Simulation summary

| compound | space group | case | theory | surface energy [J/m²] |
|---|---|---|---|---|
| Zn2CuTa(110) surface | P4mm | 7.9 Å thick | PET-OMat-S (machine-learned potential) | 1.60 |